DFT results

Li2Ni3SbO8 (R-3, No. 148)
functional: r2SCAN+U
net magnetization: 0.21 μB per atom

Yb5Ge4 (Pnma, No. 62)
functional: r2SCAN meta-GGA
calculated E_g (with SOC): 0.00 eV